Simulation summary

[r2SCAN] NbB2 [P6/mmm], H trapped at a vacancy of Nb, H next to 1 B (remark: the real crystal is probably full of vacancies, unlike this ideal one): closest H-B contact = 1.34 Å, H distance to the closest unrelaxed B site (occupied sites only) = 1.39 Å, distance from H to the nearest Nb vacancy = 1.5 Å